Relaxed structures from a DFT study of In on Zn's site next to a vacancy of Zn in ZnO (P63mc)

They can include metastable forms and reference structures, such as a clean host or a free molecule. Learned potentials proposed many of the starting structures, and made any amorphous part.

A periodic cell (InO150Zn148, charge +1, net moment 2 μB), relaxed in HSE06:
299
Lattice="16.2469 0 0 -8.1234 14.0702 0 0 0 15.663" pbc="T T T"
Zn -0.033 1.943 0.02
Zn 3.281 1.943 0.02
Zn 6.513 1.887 0.011
Zn 12.982 1.887 0.011
Zn -1.652 4.716 0.021
Zn 1.624 4.716 0.036
Zn 4.901 4.716 0.021
Zn -3.25 7.499 -0.001
Zn -0.002 7.508 0
Zn 3.25 7.508 0
Zn 6.498 7.498 -0.001
Zn -3.183 13.135 0.016
Zn 0.014 13.135 -0.001
Zn 3.234 13.135 -0.001
Zn 6.431 13.134 0.016
O -6.499 13.137 1.925
O -0.021 1.893 2.011
O 3.27 1.893 2.011
O 6.503 1.879 1.989
O 9.748 1.879 1.98
O 12.993 1.879 1.989
O -1.632 4.699 1.997
O 1.624 4.695 2.008
O 4.88 4.699 1.997
O 8.124 4.693 1.98
O 11.371 4.693 1.98
O -3.252 7.51 1.982
O -0.002 7.507 1.983
O 3.25 7.507 1.983
O 6.501 7.509 1.982
O 9.748 7.511 1.974
O -4.876 10.323 1.972
O -1.627 10.322 1.981
O 1.624 10.321 1.98
O 4.875 10.322 1.981
O 8.125 10.323 1.972
O -3.248 13.138 1.986
O 0 13.135 1.982
O 3.249 13.135 1.982
O 6.496 13.138 1.986
Zn 4.883 0.944 2.628
Zn 8.128 0.939 2.612
Zn 11.367 0.939 2.612
Zn 14.612 0.944 2.628
Zn 1.624 0.97 2.593
Zn -0.009 3.768 2.634
Zn 3.257 3.768 2.634
Zn 6.505 3.757 2.617
Zn 9.748 3.754 2.608
Zn 12.99 3.757 2.617
Zn -1.628 6.578 2.617
Zn 1.624 6.58 2.618
Zn 4.876 6.578 2.617
Zn 8.126 6.569 2.606
Zn 11.37 6.569 2.606
Zn -3.249 9.383 2.61
Zn 0 9.384 2.607
Zn 3.248 9.384 2.607
Zn 6.497 9.383 2.61
Zn 9.748 9.381 2.609
Zn -4.868 12.192 2.605
Zn -1.618 12.194 2.616
Zn 1.624 12.195 2.609
Zn 4.866 12.194 2.616
Zn 8.116 12.192 2.605
O 1.624 0.937 4.582
O 4.875 0.936 4.61
O 8.124 0.939 4.594
O 11.371 0.939 4.594
O 14.62 0.936 4.61
O -0.002 3.756 4.616
O 3.251 3.756 4.616
O 6.501 3.754 4.598
O 9.748 3.753 4.592
O 12.994 3.754 4.598
O -1.627 6.571 4.599
O 1.624 6.573 4.599
O 4.875 6.571 4.599
O 8.124 6.569 4.589
O 11.371 6.569 4.589
O -3.254 9.386 4.592
O -0.001 9.383 4.59
O 3.249 9.383 4.59
O 6.502 9.386 4.592
O 9.748 9.386 4.59
O -4.879 12.198 4.579
O -1.627 12.196 4.596
O 1.624 12.196 4.592
O 4.875 12.196 4.596
O 8.127 12.198 4.579
Zn 0.001 1.875 5.22
Zn 3.247 1.875 5.22
Zn 6.504 1.879 5.22
Zn 9.748 1.879 5.219
Zn 12.991 1.879 5.22
Zn -1.633 4.697 5.222
Zn 1.624 4.7 5.222
Zn 4.881 4.697 5.222
Zn 8.126 4.695 5.218
Zn 11.369 4.695 5.218
Zn -3.255 7.509 5.216
Zn -0.002 7.51 5.22
Zn 3.251 7.51 5.22
Zn 6.503 7.509 5.216
Zn 9.748 7.508 5.214
Zn -4.877 10.324 5.221
Zn -1.625 10.318 5.216
Zn 1.624 10.32 5.215
Zn 4.873 10.318 5.216
Zn 8.125 10.324 5.221
Zn -6.499 13.134 5.215
Zn -3.253 13.127 5.223
Zn 0.001 13.133 5.218
Zn 3.248 13.133 5.218
Zn 6.501 13.127 5.223
O 0.002 1.872 7.216
O 3.246 1.872 7.216
O 6.502 1.877 7.206
O 9.748 1.877 7.204
O 12.993 1.877 7.206
O -1.63 4.692 7.209
O 1.624 4.695 7.21
O 4.878 4.692 7.209
O 8.124 4.691 7.203
O 11.371 4.691 7.203
O -3.253 7.506 7.2
O -0.002 7.505 7.204
O 3.25 7.505 7.204
O 6.501 7.506 7.201
O 9.748 7.506 7.198
O -4.876 10.325 7.204
O -1.625 10.317 7.199
O 1.624 10.318 7.199
O 4.873 10.316 7.199
O 8.124 10.325 7.204
O -6.499 13.125 7.197
O -3.256 13.124 7.208
O -0.001 13.132 7.202
O 3.249 13.132 7.202
O 6.504 13.124 7.208
Zn 1.624 0.917 7.814
Zn 4.885 0.931 7.807
Zn 8.127 0.936 7.825
Zn 11.368 0.936 7.825
Zn 14.611 0.931 7.807
Zn -0.003 3.76 7.809
Zn 3.251 3.76 7.809
Zn 6.504 3.753 7.826
Zn 9.748 3.753 7.825
Zn 12.991 3.754 7.826
Zn -1.629 6.572 7.823
Zn 1.624 6.575 7.825
Zn 4.877 6.572 7.823
Zn 8.125 6.568 7.823
Zn 11.37 6.568 7.823
Zn -3.251 9.382 7.819
Zn 0 9.382 7.823
Zn 3.248 9.382 7.823
Zn 6.499 9.382 7.819
Zn 9.748 9.38 7.821
Zn -1.623 12.19 7.82
Zn 1.624 12.193 7.822
Zn 4.871 12.19 7.82
Zn -4.883 12.194 7.851
Zn 8.131 12.194 7.851
O 1.624 0.919 9.823
O 4.879 0.934 9.805
O 8.124 0.936 9.813
O 11.372 0.936 9.813
O 14.616 0.934 9.805
O 6.497 3.748 9.816
O 12.998 3.748 9.816
O 0.002 3.75 9.808
O 3.246 3.75 9.808
O 9.748 3.751 9.812
O -1.624 6.563 9.811
O 1.624 6.566 9.814
O 4.872 6.563 9.811
O 8.123 6.563 9.809
O 11.372 6.563 9.809
O -3.247 9.377 9.804
O 0.002 9.377 9.809
O 3.247 9.377 9.809
O 6.495 9.377 9.804
O 9.748 9.375 9.806
O -4.884 12.203 9.836
O -1.619 12.189 9.808
O 1.624 12.191 9.809
O 4.867 12.189 9.807
O 8.132 12.203 9.836
Zn 0.006 1.864 10.329
Zn 3.242 1.864 10.329
Zn 6.505 1.874 10.43
Zn 9.748 1.877 10.43
Zn 12.99 1.874 10.43
Zn -1.629 4.693 10.424
Zn 1.624 4.697 10.422
Zn 4.878 4.693 10.424
Zn 8.125 4.691 10.433
Zn 11.37 4.691 10.433
Zn -3.253 7.503 10.426
Zn -0.003 7.506 10.43
Zn 3.251 7.506 10.43
Zn 6.501 7.503 10.426
Zn 9.748 7.501 10.432
Zn -4.875 10.311 10.423
Zn -1.624 10.312 10.427
Zn 1.624 10.316 10.431
Zn 4.872 10.312 10.427
Zn 8.123 10.311 10.423
Zn -3.241 13.123 10.418
Zn 0.003 13.129 10.43
Zn 3.245 13.129 10.43
Zn 6.489 13.123 10.418
Zn -6.499 13.133 10.569
O -0.241 2.018 12.336
O 3.489 2.018 12.336
O 6.502 1.874 12.424
O 9.748 1.879 12.419
O 12.994 1.874 12.424
O -1.629 4.687 12.418
O 1.624 4.7 12.42
O 4.877 4.687 12.418
O 8.122 4.685 12.421
O 11.373 4.685 12.421
O -3.248 7.486 12.413
O -0.003 7.499 12.418
O 3.252 7.498 12.418
O 6.497 7.486 12.413
O 9.748 7.494 12.419
O -4.853 10.268 12.409
O -1.617 10.305 12.415
O 1.624 10.315 12.418
O 4.866 10.305 12.415
O 8.102 10.268 12.409
O -3.219 13.119 12.412
O 0.005 13.133 12.418
O 3.243 13.133 12.418
O 6.467 13.119 12.412
O -6.499 13.011 12.51
Zn 8.138 0.933 13.046
Zn 11.357 0.933 13.046
Zn 9.748 3.754 13.045
Zn -1.63 6.574 13.047
Zn 4.878 6.574 13.047
Zn 8.125 6.563 13.043
Zn 11.37 6.563 13.043
Zn -3.233 9.357 13.04
Zn 0.005 9.375 13.044
Zn 3.243 9.375 13.044
Zn 6.481 9.356 13.04
Zn 9.748 9.374 13.029
Zn -4.845 12.157 12.964
Zn -1.598 12.169 13.04
Zn 1.624 12.188 13.042
Zn 4.846 12.169 13.04
Zn 8.093 12.156 12.964
Zn 4.958 0.868 13.093
Zn 14.537 0.868 13.093
Zn 6.508 3.754 13.051
Zn 12.988 3.754 13.051
Zn 0.004 3.862 13.103
Zn 3.244 3.862 13.104
Zn 1.624 6.595 13.051
O 4.874 0.94 15.049
O 8.122 0.94 15.031
O 11.373 0.94 15.031
O 14.621 0.94 15.049
O 6.499 3.755 15.035
O 9.748 3.752 15.03
O 12.996 3.755 15.035
O -1.625 6.574 15.03
O 1.624 6.573 15.033
O 4.874 6.573 15.029
O 8.123 6.568 15.03
O 11.373 6.568 15.03
O -3.232 9.369 15.027
O 0.005 9.378 15.029
O 3.244 9.378 15.029
O 6.48 9.369 15.027
O 9.748 9.389 15.024
O -4.793 12.158 15.005
O -1.602 12.188 15.027
O 1.624 12.192 15.028
O 4.85 12.187 15.027
O 8.042 12.158 15.005
O 1.624 1.117 15.138
O -0.013 3.806 15.051
O 3.261 3.806 15.051
In -6.499 13.217 15.453
Zn 9.748 1.88 15.66
Zn 8.129 4.694 15.659
Zn 11.366 4.694 15.659
Zn 9.748 7.503 15.652
Zn -4.854 10.267 15.659
Zn -1.614 10.312 15.661
Zn 1.624 10.318 15.658
Zn 4.862 10.312 15.661
Zn 8.102 10.267 15.659

A periodic cell (InO150Zn148, net moment 1 μB), relaxed in HSE06:
299
Lattice="16.2469 0 0 -8.1234 14.0702 0 0 0 15.663" pbc="T T T"
Zn -0.039 1.923 0.002
Zn 3.284 1.934 0.023
Zn 6.517 1.886 0.016
Zn 9.753 1.88 -0.001
Zn -1.633 4.695 0.002
Zn 1.624 4.704 0.004
Zn 4.884 4.702 0.005
Zn 0.003 7.503 0
Zn 3.25 7.506 0
Zn 6.494 7.491 -0.001
Zn -1.614 10.299 0.012
Zn 1.627 10.316 0
Zn -3.16 13.138 0.027
Zn 0.034 13.14 0.019
Zn 3.242 13.135 0.003
O -6.507 13.14 1.915
O 0 1.876 1.979
O 3.255 1.878 1.993
O 6.505 1.882 1.995
O 9.751 1.876 1.984
O 13.001 1.873 1.979
O -1.622 4.683 1.987
O 1.628 4.687 1.988
O 4.876 4.689 1.989
O 8.125 4.687 1.983
O 11.374 4.685 1.977
O -3.243 7.491 1.982
O 0.005 7.501 1.986
O 3.252 7.503 1.986
O 6.498 7.503 1.985
O 9.746 7.495 1.974
O -4.87 10.29 1.988
O -1.616 10.319 1.995
O 1.63 10.319 1.986
O 4.876 10.319 1.984
O 8.121 10.316 1.974
O 0.015 13.136 1.998
O 3.255 13.133 1.987
O 6.498 13.134 1.975
O -3.212 13.152 2.021
Zn 1.624 0.942 2.605
Zn 4.884 0.947 2.636
Zn 8.13 0.941 2.62
Zn 11.376 0.94 2.61
Zn 14.621 0.938 2.613
Zn 0.001 3.753 2.617
Zn 3.252 3.759 2.623
Zn 6.503 3.758 2.618
Zn 9.751 3.753 2.609
Zn 12.996 3.75 2.607
Zn -1.62 6.562 2.609
Zn 1.627 6.567 2.612
Zn 4.875 6.567 2.614
Zn 8.126 6.565 2.605
Zn 11.373 6.563 2.599
Zn -3.244 9.368 2.604
Zn 0.008 9.376 2.612
Zn 3.252 9.379 2.611
Zn 6.498 9.377 2.611
Zn 9.751 9.371 2.598
Zn -4.85 12.178 2.55
Zn -1.605 12.189 2.631
Zn 1.635 12.191 2.62
Zn 4.876 12.192 2.614
Zn 8.119 12.188 2.595
O 1.625 0.934 4.581
O 4.873 0.943 4.618
O 8.126 0.94 4.603
O 11.375 0.939 4.595
O 14.626 0.936 4.595
O 0.002 3.746 4.599
O 12.998 3.75 4.591
O 3.25 3.75 4.604
O 6.5 3.753 4.601
O 9.749 3.752 4.594
O -1.621 6.562 4.593
O 1.627 6.565 4.595
O 4.875 6.565 4.597
O 8.123 6.565 4.59
O 11.372 6.563 4.584
O -3.245 9.377 4.59
O 0.007 9.377 4.595
O 3.252 9.38 4.595
O 6.5 9.382 4.593
O 9.743 9.38 4.585
O -4.877 12.199 4.551
O -1.619 12.194 4.613
O 1.63 12.194 4.602
O 4.88 12.196 4.596
O 8.128 12.197 4.572
Zn 0.005 1.87 5.227
Zn 3.241 1.874 5.231
Zn 6.503 1.879 5.229
Zn 9.753 1.879 5.224
Zn 13 1.876 5.219
Zn -1.626 4.688 5.219
Zn 1.623 4.691 5.222
Zn 4.876 4.691 5.225
Zn 8.127 4.693 5.222
Zn 11.374 4.693 5.218
Zn -3.251 7.501 5.212
Zn 0 7.502 5.22
Zn 3.251 7.505 5.221
Zn 6.503 7.505 5.218
Zn 9.75 7.505 5.21
Zn -4.875 10.324 5.19
Zn -1.622 10.31 5.216
Zn 1.627 10.316 5.223
Zn 4.876 10.318 5.219
Zn 8.126 10.323 5.216
Zn -6.493 13.126 5.209
Zn -3.259 13.125 5.213
Zn 0.006 13.134 5.227
Zn 3.255 13.134 5.223
Zn 6.509 13.129 5.225
O 0.006 1.871 7.21
O 3.238 1.873 7.215
O 6.5 1.878 7.213
O 9.749 1.878 7.208
O 12.998 1.877 7.203
O -1.626 4.69 7.201
O 1.623 4.692 7.205
O 4.874 4.69 7.209
O 8.124 4.692 7.207
O 11.372 4.692 7.202
O -3.253 7.502 7.192
O -0.001 7.503 7.203
O 3.25 7.505 7.204
O 6.5 7.505 7.202
O 9.749 7.504 7.191
O -4.877 10.325 7.175
O -1.622 10.315 7.197
O 1.625 10.318 7.207
O 4.873 10.318 7.202
O 8.121 10.33 7.198
O -6.504 13.133 7.188
O -3.259 13.127 7.207
O 0.002 13.135 7.212
O 3.251 13.134 7.206
O 6.507 13.129 7.208
Zn 4.871 0.939 7.813
Zn 8.126 0.94 7.834
Zn 11.375 0.94 7.83
Zn 14.622 0.937 7.826
Zn -0.002 3.752 7.825
Zn 3.246 3.754 7.827
Zn 6.501 3.757 7.833
Zn 9.75 3.757 7.831
Zn 12.996 3.755 7.829
Zn -1.631 6.569 7.826
Zn 1.623 6.569 7.828
Zn 4.876 6.57 7.827
Zn 8.129 6.572 7.83
Zn 11.371 6.572 7.831
Zn -3.259 9.382 7.814
Zn -0.002 9.378 7.829
Zn 3.251 9.38 7.829
Zn 6.503 9.384 7.824
Zn 9.752 9.383 7.814
Zn -4.896 12.186 7.829
Zn -1.625 12.187 7.811
Zn 1.628 12.193 7.83
Zn 4.878 12.193 7.826
Zn 1.621 0.92 7.86
Zn 8.135 12.198 7.858
O 1.625 0.923 9.843
O 4.873 0.938 9.808
O 8.12 0.938 9.822
O 11.369 0.94 9.815
O 14.614 0.941 9.809
O -0.004 3.758 9.807
O 3.248 3.759 9.813
O 6.499 3.753 9.819
O 9.748 3.754 9.816
O 12.992 3.755 9.813
O -1.63 6.571 9.807
O 1.624 6.57 9.812
O 4.873 6.568 9.812
O 8.125 6.569 9.812
O 11.369 6.573 9.812
O -3.246 9.385 9.783
O 0.001 9.381 9.813
O 3.247 9.381 9.814
O 6.492 9.379 9.807
O 9.74 9.381 9.783
O -4.897 12.201 9.811
O -1.629 12.192 9.805
O 1.621 12.194 9.816
O 4.869 12.194 9.809
O 8.136 12.199 9.839
Zn -3.279 13.112 10.338
Zn -0.007 1.878 10.426
Zn 3.245 1.882 10.419
Zn 6.497 1.879 10.433
Zn 9.748 1.881 10.44
Zn 12.994 1.882 10.439
Zn -1.631 4.699 10.433
Zn 1.618 4.695 10.431
Zn 4.874 4.695 10.435
Zn 8.126 4.699 10.437
Zn 11.372 4.703 10.44
Zn -3.256 7.524 10.443
Zn -0.007 7.503 10.433
Zn 3.248 7.506 10.435
Zn 6.501 7.505 10.433
Zn -1.637 10.306 10.429
Zn 1.622 10.316 10.437
Zn 4.874 10.318 10.434
Zn 8.13 10.308 10.426
Zn -0.004 13.129 10.43
Zn 3.249 13.134 10.433
Zn 6.498 13.133 10.429
Zn 9.751 7.525 10.45
Zn -4.88 10.322 10.486
Zn -6.481 13.113 10.591
O -3.005 13.275 12.335
O -0.047 1.935 12.41
O 3.253 1.915 12.415
O 6.495 1.877 12.429
O 9.739 1.877 12.427
O 12.984 1.883 12.426
O -1.638 4.7 12.417
O 1.619 4.703 12.42
O 4.877 4.693 12.423
O 8.119 4.684 12.424
O 11.367 4.694 12.425
O -3.232 7.479 12.421
O 0.005 7.498 12.419
O 3.248 7.504 12.422
O 6.488 7.493 12.419
O 9.726 7.488 12.429
O -4.863 10.159 12.373
O -1.609 10.301 12.418
O 1.621 10.318 12.425
O 4.861 10.313 12.421
O 8.097 10.291 12.413
O -0.005 13.134 12.423
O 3.228 13.138 12.419
O 6.436 13.14 12.413
O -6.641 13.231 12.525
Zn 11.368 0.941 13.046
Zn 14.616 0.939 13.03
Zn 1.595 1.009 12.966
Zn -0.016 3.789 13.046
Zn 3.242 3.79 13.046
Zn 6.501 3.765 13.05
Zn 9.749 3.759 13.045
Zn 12.991 3.761 13.042
Zn -1.625 6.569 13.048
Zn 1.625 6.574 13.049
Zn 4.87 6.569 13.047
Zn 8.119 6.567 13.047
Zn 11.37 6.588 13.033
Zn -3.276 9.389 13.042
Zn 3.243 9.377 13.048
Zn 6.485 9.366 13.039
Zn 9.776 9.415 13.032
Zn 1.626 12.189 13.048
Zn 4.843 12.186 13.041
Zn 8.075 12.17 12.955
Zn 8.125 0.94 13.054
Zn 4.849 1.041 13.095
Zn 0.006 9.361 13.05
Zn -1.549 12.115 13.093
O 8.126 0.938 15.04
O 11.373 0.936 15.035
O 14.627 0.935 15.029
O 1.63 1.043 15.01
O 9.747 3.75 15.034
O 12.999 3.75 15.034
O 0 3.776 15.035
O 3.255 3.778 15.034
O 6.498 3.751 15.037
O -1.61 6.557 15.037
O 1.629 6.571 15.036
O 4.869 6.566 15.034
O 8.117 6.56 15.037
O 11.374 6.561 15.03
O -3.202 9.341 15.039
O 0.013 9.375 15.037
O 3.245 9.376 15.035
O 6.474 9.361 15.03
O 9.744 9.378 15.041
O 8.039 12.143 15.003
O -1.569 12.182 15.047
O 1.632 12.191 15.033
O 4.851 12.184 15.031
O 4.878 0.949 15.053
O -4.719 12.134 15.215
In -6.44 13.098 15.429
Zn 9.75 7.498 15.646
Zn -4.832 10.257 15.628
Zn 12.994 1.878 15.654
Zn 8.128 4.69 15.661
Zn 11.372 4.69 15.652
Zn -3.241 7.48 15.656
Zn 4.864 10.311 15.661
Zn 8.102 10.251 15.657
Zn 6.442 13.139 15.659

A periodic cell (InO150Zn148, charge -1), relaxed in HSE06:
299
Lattice="16.2469 0 0 -8.1234 14.0702 0 0 0 15.663" pbc="T T T"
Zn -0.036 1.924 0.001
Zn 3.296 1.931 0.001
Zn -1.632 4.695 0.005
Zn 1.625 4.704 0.004
Zn 4.883 4.703 0.005
Zn 8.128 4.688 0
Zn 0.002 7.505 0
Zn 3.248 7.506 0.004
Zn 6.493 7.49 0.005
Zn 1.625 10.317 0
Zn 4.863 10.312 0.004
Zn 8.1 10.251 0.001
Zn 3.242 13.137 0.005
Zn 6.44 13.14 0.001
O -6.521 13.145 1.897
O -0.004 1.878 1.98
O 3.251 1.882 1.981
O 6.508 1.886 1.98
O 9.755 1.877 1.981
O 13.002 1.874 1.982
O -1.622 4.682 1.992
O 1.625 4.689 1.991
O 4.874 4.693 1.993
O 8.127 4.688 1.988
O 11.375 4.684 1.981
O -3.243 7.486 1.983
O 0.004 7.499 1.989
O 3.251 7.503 1.992
O 6.497 7.503 1.993
O 9.744 7.491 1.98
O -4.873 10.273 1.994
O -1.615 10.313 1.984
O 1.632 10.317 1.989
O 4.875 10.319 1.991
O 8.119 10.314 1.981
O 0.02 13.136 1.983
O 3.258 13.134 1.992
O 6.495 13.135 1.98
O -3.209 13.154 1.994
Zn -4.85 12.181 2.499
Zn 1.627 0.939 2.593
Zn 4.885 0.944 2.605
Zn 8.127 0.939 2.602
Zn 11.374 0.941 2.61
Zn 14.623 0.938 2.617
Zn 0.002 3.752 2.62
Zn 3.251 3.755 2.618
Zn 6.503 3.754 2.611
Zn 9.751 3.751 2.609
Zn 12.996 3.75 2.61
Zn -1.62 6.561 2.612
Zn 1.626 6.566 2.615
Zn 4.874 6.566 2.619
Zn 8.124 6.562 2.611
Zn 11.374 6.563 2.602
Zn -3.239 9.368 2.6
Zn 0.004 9.378 2.606
Zn 3.25 9.379 2.615
Zn 6.497 9.378 2.618
Zn 9.749 9.369 2.605
Zn -1.609 12.192 2.6
Zn 1.631 12.193 2.612
Zn 4.875 12.193 2.62
Zn 8.124 12.192 2.593
O -4.881 12.199 4.516
O 1.624 0.933 4.571
O 4.872 0.946 4.591
O 8.127 0.941 4.588
O 11.375 0.94 4.596
O 14.626 0.936 4.6
O 0.001 3.746 4.603
O 12.998 3.75 4.596
O 3.249 3.751 4.6
O 6.5 3.754 4.595
O 9.749 3.752 4.595
O -1.622 6.562 4.596
O 1.626 6.565 4.599
O 4.874 6.566 4.603
O 8.122 6.564 4.595
O 11.372 6.563 4.588
O -3.245 9.375 4.586
O 0.007 9.376 4.591
O 3.252 9.38 4.599
O 6.5 9.382 4.6
O 9.74 9.378 4.591
O -1.618 12.193 4.586
O 1.63 12.194 4.596
O 4.881 12.197 4.603
O 8.127 12.198 4.571
Zn 0.01 1.867 5.23
Zn 3.244 1.869 5.222
Zn 6.499 1.874 5.216
Zn 9.747 1.876 5.223
Zn 12.999 1.875 5.224
Zn -1.625 4.688 5.224
Zn 1.625 4.69 5.226
Zn 4.876 4.687 5.225
Zn 8.125 4.69 5.224
Zn 11.373 4.692 5.223
Zn -3.251 7.505 5.215
Zn -0.001 7.505 5.223
Zn 3.249 7.505 5.226
Zn 6.503 7.504 5.225
Zn 9.751 7.505 5.216
Zn -4.872 10.334 5.182
Zn -1.623 10.318 5.208
Zn 1.624 10.319 5.223
Zn 4.875 10.319 5.226
Zn 8.127 10.326 5.222
Zn -6.484 13.124 5.203
Zn -3.262 13.123 5.181
Zn -0.001 13.134 5.215
Zn 3.251 13.134 5.224
Zn 6.512 13.128 5.23
O 0.009 1.869 7.213
O 3.236 1.872 7.202
O 6.499 1.876 7.196
O 9.746 1.877 7.207
O 12.997 1.877 7.207
O -1.626 4.69 7.207
O 1.624 4.692 7.207
O 4.873 4.689 7.207
O 8.122 4.691 7.207
O 11.371 4.692 7.207
O -3.253 7.503 7.195
O -0.002 7.505 7.205
O 3.249 7.505 7.209
O 6.5 7.506 7.207
O 9.749 7.504 7.196
O -4.875 10.331 7.166
O -1.622 10.317 7.184
O 1.623 10.32 7.205
O 4.872 10.318 7.207
O 8.121 10.332 7.202
O -6.499 13.133 7.181
O -3.261 13.127 7.166
O -0.001 13.136 7.195
O 3.249 13.134 7.207
O 6.509 13.128 7.213
Zn 4.872 0.924 7.815
Zn 8.117 0.936 7.838
Zn 11.369 0.94 7.835
Zn 14.624 0.938 7.831
Zn 3.248 3.745 7.83
Zn 6.499 3.745 7.836
Zn 0 3.75 7.83
Zn 9.747 3.753 7.837
Zn 12.995 3.755 7.835
Zn -1.632 6.573 7.833
Zn 1.621 6.568 7.834
Zn 4.876 6.566 7.832
Zn 8.13 6.57 7.836
Zn 11.372 6.574 7.838
Zn -3.258 9.391 7.814
Zn -0.009 9.386 7.832
Zn 3.246 9.383 7.834
Zn 6.505 9.385 7.83
Zn 9.759 9.39 7.815
Zn -4.879 12.197 7.843
Zn -1.638 12.196 7.814
Zn 1.616 12.198 7.833
Zn 4.876 12.196 7.83
Zn 1.629 0.915 7.867
Zn 8.146 12.202 7.867
O 1.626 0.92 9.848
O 4.87 0.946 9.781
O 8.117 0.937 9.817
O 11.367 0.942 9.818
O 14.614 0.943 9.813
O -0.004 3.758 9.811
O 3.246 3.76 9.811
O 6.498 3.75 9.815
O 9.747 3.753 9.819
O 12.992 3.755 9.818
O -1.63 6.572 9.812
O 1.621 6.569 9.816
O 4.871 6.568 9.814
O 8.125 6.568 9.815
O 11.371 6.573 9.817
O -3.244 9.386 9.779
O 0 9.381 9.812
O 3.245 9.382 9.816
O 6.491 9.38 9.811
O 9.74 9.381 9.781
O -4.893 12.205 9.806
O -1.627 12.187 9.779
O 1.617 12.197 9.812
O 4.867 12.195 9.811
O 8.14 12.202 9.848
Zn 0 1.875 10.43
Zn 3.263 1.872 10.426
Zn 9.735 1.874 10.447
Zn 12.991 1.88 10.445
Zn -1.63 4.7 10.438
Zn 1.622 4.692 10.438
Zn 4.876 4.688 10.437
Zn 8.12 4.692 10.443
Zn 11.368 4.703 10.447
Zn -0.009 7.51 10.44
Zn 3.247 7.506 10.438
Zn 6.502 7.504 10.437
Zn -1.639 10.327 10.437
Zn 1.616 10.323 10.44
Zn 4.872 10.32 10.438
Zn 8.134 10.309 10.426
Zn 3.238 13.133 10.438
Zn 6.5 13.133 10.43
Zn 6.479 1.861 10.454
Zn -3.257 7.535 10.451
Zn 9.752 7.529 10.454
Zn -4.872 10.344 10.489
Zn -3.271 13.118 10.489
Zn -0.03 13.124 10.451
Zn -6.453 13.106 10.615
O -0.046 1.937 12.413
O 3.26 1.924 12.414
O 6.511 1.918 12.431
O 9.742 1.879 12.431
O 12.985 1.883 12.431
O -1.635 4.7 12.422
O 1.623 4.705 12.425
O 4.876 4.707 12.423
O 8.121 4.692 12.427
O 11.368 4.694 12.431
O -3.229 7.477 12.425
O 0.008 7.503 12.426
O 3.247 7.506 12.425
O 6.485 7.494 12.423
O 9.718 7.473 12.431
O -4.881 10.103 12.363
O -1.605 10.307 12.419
O 1.63 10.312 12.426
O 4.86 10.312 12.425
O 8.088 10.285 12.414
O 0.034 13.128 12.425
O 3.236 13.137 12.422
O 6.424 13.142 12.413
O -3.066 13.247 12.363
O -6.678 13.236 12.544
Zn 4.865 0.918 13.037
Zn 8.1 0.926 13.033
Zn 11.362 0.939 13.044
Zn 14.62 0.939 13.031
Zn 1.617 1.017 12.955
Zn -0.01 3.789 13.047
Zn 3.254 3.778 13.045
Zn 9.744 3.755 13.044
Zn 12.992 3.762 13.045
Zn -1.622 6.574 13.05
Zn 11.372 6.593 13.033
Zn -3.265 9.41 13.034
Zn -0.003 9.382 13.049
Zn 6.479 9.363 13.045
Zn 9.761 9.399 13.037
Zn -1.658 12.194 13.034
Zn 1.62 12.188 13.05
Zn 4.837 12.185 13.047
Zn 8.052 12.162 12.955
Zn 6.497 3.764 13.052
Zn 1.624 6.576 13.052
Zn 4.867 6.571 13.052
Zn 8.113 6.562 13.052
Zn 3.241 9.376 13.052
O 8.13 0.941 15.034
O 11.377 0.937 15.038
O 14.628 0.935 15.032
O 4.878 0.958 15.046
O 1.627 1.051 15.006
O 13 3.75 15.038
O -0.001 3.778 15.038
O 3.254 3.787 15.037
O 6.499 3.764 15.045
O 9.749 3.752 15.037
O -1.608 6.554 15.041
O 1.629 6.571 15.041
O 4.868 6.57 15.041
O 8.114 6.561 15.045
O 11.374 6.56 15.034
O -3.203 9.336 15.037
O 0.017 9.371 15.039
O 3.247 9.375 15.04
O 6.471 9.36 15.037
O 9.733 9.367 15.046
O 8.027 12.136 15.006
O -1.563 12.177 15.037
O 1.644 12.186 15.041
O 4.852 12.183 15.038
O -4.738 12.116 15.291
In -6.448 13.103 15.395
Zn -4.836 10.236 15.631
Zn -3.159 13.141 15.631
Zn 6.51 1.883 15.651
Zn 9.749 1.877 15.653
Zn 12.995 1.878 15.656
Zn 11.372 4.69 15.653
Zn -3.239 7.48 15.653
Zn 9.748 7.491 15.651
Zn -1.614 10.313 15.652
Zn 0.026 13.135 15.653
